Within a learned potential, which relaxed it where DFT didn't, Zr3Nb2Si3B [P63/mcm] is found to have a V (MLIP-relaxed) of 16.04 Å^3/atom, a ML-potential formation energy at its own relaxed geometry of -0.865 eV per atom and a ΔE_hull from MLFF-only structural relaxation of 45 meV per atom.

Within the learned potential PET-MAD, at its own relaxed structure and not DFT's, CsCaRu4As4 [P4/mmm] is found to have a V (MLIP-relaxed) of 21.33 Å^3/atom, a ML-potential formation energy at its own relaxed geometry of -0.632 eV per atom and a ΔE_hull from MLFF-only structural relaxation of -16 meV per atom.

TbK₇As₂ [No. 166] was studied in a learned potential, which relaxed it where DFT didn't, where its V (MLIP-relaxed) equals 52.71 Å^3/atom, its ML-potential formation energy at its own relaxed geometry equals -0.319 eV per atom and its ΔE_hull from MLFF-only structural relaxation equals 189 meV per atom.

Within the learned potential PET-OMat, at its own relaxed structure and not DFT's, CsSmZrSe4 [C2/m] is found to have a V (MLIP-relaxed) of 31.57 Å^3/atom, a ML-potential formation energy at its own relaxed geometry of -1.485 eV per atom and a ΔE_hull from MLFF-only structural relaxation of 101 meV per atom.

AuPt₃ [No. 166] was studied in the learned potential PET-MAD, at its own relaxed structure and not DFT's, where its V (MLIP-relaxed) equals 15.91 Å^3/atom, its ML-potential formation energy at its own relaxed geometry equals 0.018 eV per atom and its ΔE_hull from MLFF-only structural relaxation equals 18 meV per atom.

Within the learned potential PET-MAD, at its own relaxed structure and not DFT's, Th₂CF₂ [No. 166] is found to have a V (MLIP-relaxed) of 17.60 Å^3/atom, a ML-potential formation energy at its own relaxed geometry of -2.480 eV per atom and a ΔE_hull from MLFF-only structural relaxation of -5 meV per atom.

Within the learned potential PET-MAD, at its own relaxed structure and not DFT's, Rh5Ga2B [Pbam] is found to have a V (MLIP-relaxed) of 13.07 Å^3/atom, a ML-potential formation energy at its own relaxed geometry of -0.454 eV per atom and a ΔE_hull from MLFF-only structural relaxation of 42 meV per atom.

Within a learned potential, which relaxed it where DFT didn't, WNa₂O₄ [No. 121] is found to have a V (MLIP-relaxed) of 18.73 Å^3/atom, a ML-potential formation energy at its own relaxed geometry of -2.221 eV per atom and a ΔE_hull from MLFF-only structural relaxation of 86 meV per atom.

LaPt2Al [Cmcm] was studied in a learned potential, which relaxed it where DFT didn't, where its V (MLIP-relaxed) equals 20.02 Å^3/atom, its ML-potential formation energy at its own relaxed geometry equals -1.118 eV per atom and its ΔE_hull from MLFF-only structural relaxation equals 3 meV per atom.

TaHfYO₆ [No. 9] was studied in the learned potential PET-MAD, at its own relaxed structure and not DFT's, where its V (MLIP-relaxed) equals 11.87 Å^3/atom, its ML-potential formation energy at its own relaxed geometry equals -3.617 eV per atom and its ΔE_hull from MLFF-only structural relaxation equals 42 meV per atom.

BaHgAl [Pnma] was studied in a learned potential, which relaxed it where DFT didn't, where its V (MLIP-relaxed) equals 27.51 Å^3/atom, its ML-potential formation energy at its own relaxed geometry equals -0.432 eV per atom and its ΔE_hull from MLFF-only structural relaxation equals 52 meV per atom.

Within a learned potential, which relaxed it where DFT didn't, BeRuSi [No. 63] is found to have a V (MLIP-relaxed) of 11.11 Å^3/atom, a ML-potential formation energy at its own relaxed geometry of -0.553 eV per atom and a ΔE_hull from MLFF-only structural relaxation of 77 meV per atom.